DFT results

When a neutral Co-on-Ni antisite (CoNi) in Co2NiTe4 [I4_1/amd, No. 141] (supercell of 28 atoms) is calculated with rMS-RPBEl, the density of states within about 0.4 eV of the Fermi level is 0.496 states/eV per atom.
When AgYS2 [P2_12_12_1, No. 19] is calculated with PBEsol, the lattice constant a is 4.064 Å, the lattice constant b is 6.399 Å and the lattice constant c is 13.05 Å.
We ran PBEsol+DMFT on VN [I4_1md, No. 109] and found that its largest lasting moment of a d shell in the paramagnet is 0.000 μB and its largest instantaneous moment of a d shell is 1.669 μB.
We ran HISS on the (110) AuURbTe3 surface [Cmcm, No. 63] (d_slab = 4.2 Å) and found that its largest spin moment on one atom is 2.331 μB.
When the (110) ZnRh5W4 surface [P4/mmm, No. 123] (d_slab = 3.9 Å) is calculated with HSE06 (remark: doubtful), the work function is 4.6 eV.
We ran HSE06 on substitutional Ga on the B site (GaB) in Rb3BAs2 [C2/c, No. 15] (with 12.5% gallium) and found that its lattice constant a is 10.11 Å, its lattice constant b is 9.576 Å, its lattice constant c is 9.531 Å, its mean distance from the doped site to its 2 nearest neighbours is 2.229 Å and its change in volume per atom is 2.196 %.
We ran PBEsol on InLaMgSr [P4mm, No. 99] and found that its lowest optical phonon at the zone centre (negative if imaginary) is 78.32 cm⁻¹.
We ran HSE06 on Y8C3NSe4 [R-3m, No. 166] and found that its density of states within about 0.4 eV of the Fermi level is 0.146 states/eV per atom.
We ran HISS on the (11-20) InNbTaC surface [P-6m2, No. 187] (d_slab = 6.3 Å) (remark: doubtful: it includes the strain energy of another functional's geometry) and found that its surface energy is 2.5 J/m².
We ran LDA on HfRuNiSi2 [I-4m2] and found that its density of states within about 0.4 eV of the Fermi level is 0.476 states/eV per atom.
When substitutional Ti on the Zr site (TiZr) in PdZrAs [P31m, No. 157] (1 in every 9 substituted) is calculated with rev-vdW-DF2, the density of states within about 0.4 eV of the Fermi level is 0.625 states/eV per atom.
When the neutral O vacancy (VO) in Sn3Ca9O2 [P-3m1, No. 164] (28-atom simulation cell, with respect to the elemental phases) is calculated with HSE06 (remark: doubtful: it includes the strain energy of another functional's geometry), the defect formation energy is 6.6 eV.